Computed values

| Formula | Theory | Remark | Result |
|---|---|---|---|
| cubic GaSb(110) with a bcc Mo(110) overlayer | r2SCAN+rVV10 | this method failed a lab check: work of separation | ideal work of separation (W_sep) 2.45 J/m^2 |
| 2D heterostructure LaOI/PtO₂ | r2SCAN+rVV10 with HSE06 band edges | this method failed a lab check: barrier for holes | valence band lineup (PtO₂ measured from LaOI) -1.20 eV |
| Cr(110) on CaWO4(112) (scheelite structure) | r2SCAN+rVV10 with HSE06 band edges | - | n-SBH 0.777 eV |
| cubic SrTiO₃(110) with a rhombohedral KYS₂(10-14) overlayer | r2SCAN+rVV10 | - | ideal work of separation (W_sep) 0.753 J/m^2; d_min (film–substrate) 2.25 Å; dipole potential step across the interface -0.0901 eV |
| monoclinic TaON(111) with a β-ZrMo₂O₈(001) overlayer | r2SCAN+rVV10 | - | ideal work of separation (W_sep) 1.78 J/m^2; d_min (film–substrate) 2.00 Å; dipole potential step across the interface 0.772 eV |
| tetragonal ZnGa₂Te₄(100)/cubic CdS(100) | r2SCAN+rVV10 with HSE06 band edges | - | valence band lineup (ZnGa₂Te₄ measured from CdS) 1.34 eV; conduction band lineup (ZnGa₂Te₄ measured from CdS) 0.771 eV |
| junction between In₀.₈₁₂₅Al₀.₁₂₅Ga₀.₀₆₂₅As and Al₀.₃₁₂₅In₀.₆₈₇₅As grown on In₀.₆₂₅Al₀.₃₇₅As(001) | HSE06 with spin–orbit coupling | - | conduction band lineup (Al0.3125In0.6875As measured from In0.8125Al0.125Ga0.0625As) 0.250 eV; valence band lineup (In0.8125Al0.125Ga0.0625As measured from Al0.3125In0.6875As) 0.116 eV; theoretical band gap of In₀.₈₁₂₅Al₀.₁₂₅Ga₀.₀₆₂₅As 0.624 eV; theoretical band gap of Al0.3125In0.6875As 0.990 eV |
| hexagonal CdS(11-20)/orthorhombic Ca₂Sn(100) | r2SCAN+rVV10 with HSE06 band edges | - | valence band lineup (CdS measured from Ca₂Sn) -2.51 eV; conduction band lineup (CdS measured from Ca₂Sn) -0.701 eV |
| face-centered cubic Ag(100)/cubic CsH(100) | r2SCAN+rVV10 with HSE06 band edges | this method failed a lab check: a barrier's change between two metals on one substrate | n-SBH 0.335 eV; p-SBH 2.89 eV |
| Im-3m W(100) on P212121 BaGeO3(001) | r2SCAN+rVV10 | - | d_min (film–substrate) 1.96 Å; dipole potential step across the interface 2.81 eV |
| β-WP₂(010)/tetragonal Cu₂CdSiTe₄(001) | r2SCAN+rVV10 with HSE06 band edges | this method failed a lab check: a barrier's change between two metals on one substrate | n-SBH 0.621 eV; p-SBH 0.518 eV |
| cubic BaSe(100) with a cubic BaS(100) overlayer | r2SCAN+rVV10 | - | ideal work of separation (W_sep) 0.919 J/m^2; d_min (film–substrate) 3.20 Å; dipole potential step across the interface -0.331 eV |